Simulation summary

Formula, Space group, Case, Method, Vacuum work function [eV]
Au3Cu3Ga, No. 176, "(0001)-oriented surface, 9.0 Å thin film", PBEsol, 5.12
OsTlO3, R-3, "(11-20) surface, 10.9 Å film", PBEsol, 4.16
SrAu4ZnIn, I-4m2, "(100) surface, 7.1 Å film", HISS, 4.26
Hf2Pt3Pd, -, "slab model of the (110) surface, ca. 7 Å thick, outermost palladium exchanged for rhodium", r2SCAN, 4.56